First-principles data

| crystal | symmetry | system | theory | electronic density of states near the Fermi level (within about 0.4 eV) [states/eV per atom] |
|---|---|---|---|---|
| triclinic Sc3Hf4Zr4 | P-1 | neutral Hf monovacancy (V_Hf) (next to 6 Hf, 1 Sc and 5 Zr), 44 atoms/cell | r2SCAN | 1.278 |